First-principles data

formula, symmetry, theory, Ti 3d partial density of states at the Fermi level per eV per Ti atom, Au 5d partial density of states at the Fermi level per eV per Au atom, Sn 5s partial density of states at the Fermi level per eV per Sn atom, Sn 5p partial density of states at the Fermi level per eV per Sn atom
Ti10AuSn6, "P-31m, no. 162", r²SCAN, 0.83, 0.089, 0.005, 0.064